Calculated properties

Crystal & Symmetry & Functional & Result \\
\hline
BaMgAg₂Au & Imm2, #44 & r2SCAN & distance between nearest silver atoms 2.79 Å; minimum magnesium–gold bond distance d_min 2.79 Å; minimum barium–gold bond distance d_min 3.41 Å \\
LaIrGa4 & Cmcm & r2SCAN & minimum iridium–gallium bond distance d_min 2.43 Å; distance between nearest gallium atoms 2.63 Å; minimum lanthanum–gallium bond distance d_min 3.02 Å \\
CaHfV₂O₈ & I4̄m2, #119 & r2SCAN & minimum vanadium–oxygen bond distance d_min 1.70 Å; minimum hafnium–oxygen bond distance d_min 2.17 Å; minimum calcium–oxygen bond distance d_min 2.28 Å \\
PbCe₂Si₂S₈ & Cc, #9 & r2SCAN & minimum silicon–sulfur bond distance d_min 2.11 Å; minimum cerium–sulfur bond distance d_min 2.81 Å; minimum lead–sulfur bond distance d_min 2.84 Å \\